First-principles data

- Ni8Si [I4/mmm]: PBEsol+SOC density of states within about 0.2 eV of the Fermi level 1.262 states/eV per atom, largest spin moment on one atom 0.331 μB, largest orbital moment on one atom, in size 0.022 μB
- Ca3CdZn2N2As2 [Pm]: hybrid DFT (HSE06) calculated band gap 0.8 eV
- YGaBr6 [Fm-3m]: hybrid DFT (HSE06) (remark: doubtful: it includes the strain energy of another functional's geometry) formation energy -1.3 eV per atom
- Al4MnCu [P4/mmm]: optB86b-vdW (remark: doubtful: it includes the strain energy of another functional's geometry) formation energy -0.2 eV per atom
- Hf2V3Co [R-3m]: DFT (LDA) density of states within about 0.2 eV of the Fermi level 0.843 states/eV per atom
- Pb2SbTaO6 [R-3], at 6 GPa: DFT (r2SCAN) lowest optical phonon at the zone centre (negative if imaginary) -121.8 cm⁻¹
- RuCu3Ga5 [I-4m2], at 20 GPa: DFT (r2SCAN) (remark: doubtful) density of states within about 0.2 eV of the Fermi level 0.366 states/eV per atom
- Zn2SbMn3O8 [R-3m]: PET-OMat-S (machine-learned potential) (remark: not the ground state) volume 12 Å³ per atom